1. molybdenum (Mo) in Im-3m, #229, interstitial H-H pair, periodic simulation cell of 108 sites: PBEsol on rescaled r2SCAN geometries (remark: not checked against measurements; only an order of magnitude, with no vibrational entropy) log₁₀ K<sub>eq</sub> for the pairing reaction X + Y ⇌ XY at 100 °C (dilute limit, concentrations normalized per host atom) 0.3, log₁₀ K<sub>eq</sub> for the pairing reaction X + Y ⇌ XY at 400 °C (dilute limit, concentrations normalized per host atom) 0.2